{"compound": "c-Si", "system": "(Cl_i–S_Si) defect complex, charge +1, atom: Cl with 1 Si at 2.05 Å and 1 S at 2.63 Å, part of the defect", "method": "PBEsol ΔSCF on r²SCAN geometries", "remark": "such values missed their lab check, which had only other elements; one k-point can split like atoms by about 0.3 eV", "Cl 2p core-level binding energy shift relative to interstitial Cl in charge state +1 [eV]": -1.12}
{"compound": "Si-Si cleavage step of SiGeSn etching by aqueous HF (modeled with the Si(SiH3)(SnH3)(OH)-SiH3 cluster)", "system": "associative pathway, 3 additional explicit waters, etchant concentration 1 mol/L", "method": "PBE0-D3(BJ)/SMD//B3LYP-D4", "remark": "this method missed its lab check; a structure keeps a stray imaginary mode", "free energy of the second transition state (Si–Si bond breaking, 2 hydrogen transfers) with respect to the isolated reactants at 25 °C [kJ/mol]": 98.2}
{"compound": "step in which adsorbed CH3C(C)C(CH2)CH2 and adsorbed O react to give adsorbed CH3C(C)C(CH)CH2 and adsorbed OH on Ru(10-15)", "method": "rev-vdW-DF2", "remark": "not checked against measurements", "reaction energy at infinite separation of the adsorbed species [eV]": 0.60}
{"compound": "single gas-phase pair of neutral Y and Bi atoms", "system": "lowest-energy state found, zero impact parameter, as a function of c.m. collision energy", "method": "scalar-relativistic Hartree-Fock", "remark": "not checked against measurements", "r_min(E = 1000 eV) [Å]": 0.743, "r_min(E = 3000 eV) [Å]": 0.538}
{"compound": "Mo(110) (clean surface)", "system": "Mo(CO)6 adsorbed on a full inhibitor layer of butanal (bound by butanal → C4H7O* + ½ H2; 5.9 per nm²), A = 1.54 nm², P = 10 Pa", "method": "transition-state theory on optB88-vdW//r²SCAN+rVV10", "remark": "not checked against measurements; with estimated vibrations", "log10 θeq of the intact molecule at 250 °C, neglecting reactions": -7.6}
{"compound": "180° polarization domain wall on (10-10) in wurtzite-structure Al0.500Mg0.250Hf0.250N", "system": "IDB*-type inversion domain wall (zigzag), one random occupation of a 216-site cell", "method": "LDA on r²SCAN+rVV10 geometries", "remark": "not checked against measurements", "DW energy [mJ/m²]": 156, "mean energy barrier for one-step propagation of a planar domain wall [mJ/m²]": 212}
{"compound": "monoclinic HfO2", "system": "point defect N_O, oxygen site having 3 hafnium neighbours, mean distance 2.08 Å, excess of spin-up over spin-down worth 0 μB at charge +3 and 1 μB at charge +2, charge +2 relaxed to a metastable form", "method": "r²SCAN + one-dimensional multiphonon theory with HSE06 coupling", "remark": "one charge is never the lowest (negative U); a lower electronic state was found; the carrier changes its orbital on the way; one vibration describes it poorly; from an extrapolated curve; near or past the s-wave limit, so it only shows fast capture; such values missed their lab check badly, and real capture can be far faster", "σn (direct multiphonon, 300 K, q = +3) [cm²]": 6.1e-13}
{"compound": "PhSH adsorbed on α-cristobalite SiO2(101) with 2.4 OSiMe3 and 2.4 OH per nm²", "system": "intact molecule, surface coverage 0.61 nm^-2", "method": "HSE06-D3//r²SCAN+rVV10", "remark": "not checked against measurements; distant slab atoms move, so it may depend on the cell's size; one of several forms of this termination", "adsorption energy (negative if bound) [eV]": -0.75}
{"compound": "a-SiO2 on a-InGaZnO4", "system": "O atom (bonded to 2 Si at 1.59 to 1.61 Å with an angle of 134°; 5.6 Å into the amorphous SiO2 from the interface) in a stack", "method": "HSE06 ΔSCF", "remark": "atoms' shifts narrowly missed their lab check; one small model of the interface; includes this model's interface dipole", "O 1s chemical shift from the average binding energy in the bulk-like region of the amorphous InGaZnO4 [eV]": 1.47}
{"compound": "ZrAl3", "space_group": "I4/mmm, tetragonal", "system": "(103) facet, outer planes as cut: Al/Al/Al/Zr at depths of 0.0/0.4/0.8/1.2 Å, axes: 4.0 × 4.0 × 17.3 Å", "method": "RPBE//rev-vdW-DF2", "remark": "not checked against measurements", "surface energy σ (at mid-range chemical potentials) [J/m2]": 1.5}
{"compound": "amorphous phase of In-Ga-Zn-O with 5:1:6 cation stoichiometry", "system": "O atom (bonded to 1 In and 3 Zn; 3.11 Å from the defect) at an O vacancy (charge +2; the missing O was bonded to 4 In; nearest metals In at 1.7 Å, In at 2.1 Å, In at 2.3 Å, In at 2.5 Å and Zn at 3.2 Å)", "method": "r²SCAN", "remark": "such values missed their lab check; a learned potential made the glass; includes a lasting rearrangement of the glass", "electric quadrupole coupling constant C_Q of the O-17 nucleus [MHz]": 3.69, "ηQ": 0.76}
{"compound": "single gas-phase pair of neutral O and La atoms", "system": "lowest-energy state found, zero impact parameter, as a function of c.m. collision energy", "method": "scalar-relativistic ωB97M-V", "remark": "not checked against measurements; the basis may hold a barely bound electron too tightly", "r_min(E = 3000 eV) [Å]": 0.3124}
{"compound": "zinc-blende GeSi", "space_group": "F-43m", "system": "W on Ge's site, ordered model, neutral, 2 unpaired electrons", "method": "r²SCAN + T-matrix and Boltzmann transport", "remark": "this method missed its lab check; leaves out scattering by the defect's spin or reorientation; the real, disordered material conducts heat much less well", "κL at 300 K with 1 × 10¹⁷ defects/cm³ [W/(m K)]": 127, "lattice component of the thermal conductivity at 300 K with 1 × 10¹⁸ defects per cm³ [W/(m K)]": 119, "phononic thermal conductivity at 300 K with 1 × 10¹⁹ defects per cubic centimetre [W/(m K)]": 87.6, "lattice thermal conductivity at 300 K for a defect concentration of 1 × 10²⁰ cm⁻³ [W/(m K)]": 41.0, "300 K lattice thermal conductivity at a defect density of 1E21 cm-3 [W/(m K)]": 14.1}
{"compound": "the reaction Cu(acac)2* + H* → Cu(acac)* + Hacac* on Al-terminated θ-CuAl2(001)", "system": "Hacac: acetylacetone (enol), acac: acetylacetonate", "method": "optB88-vdW//rev-vdW-DF2", "remark": "the same calculation in rev-vdW-DF2 missed its lab check; a bond is so stretched that an adsorbate may be little more than its pieces; the barrier may be far too high, as the path may not begin at the reactant's lowest pose", "transition-state energy relative to the separately adsorbed reactants [eV]": 2.24}
{"compound": "4H-SiC (P63mc) with As on 6.25% of the Si sites (3.0×10²¹ cm⁻³)", "system": "periodic array of neutral dopants, site beside 4 C (quasi-cubic), at the undoped r2SCAN lattice, site symmetry 3m, no spin-orbit coupling", "method": "LAK on r²SCAN geometries", "remark": "not checked against measurements; another form is close in energy, and other methods may prefer it", "band velocity renormalization v/v_undoped at the Fermi surface (corrected for Brillouin-zone folding)": 0.98, "fraction of spectral weight remaining in the unfolded band at the Fermi surface (FS) [%]": 85, "relative As weight in the band's Fermi-surface states [%]": 18, "projected weight of the undoped band on the atom to be replaced, at the Fermi surface [%]": 4.6}
{"compound": "0.25 ML O(fcc)/Ir(111)-(2×2)", "system": "O atom (in CO; bonded to C) of reacted COS (split into CO (on Ir) and S (on Ir)), surface coverage 0.98 nm⁻²", "method": "r²SCAN+rVV10", "remark": "other products may be lower", "O-C bond distance [Å]": 1.15, "Δz above the uppermost heavy atom of the adsorbate-free surface [Å]": 1.9}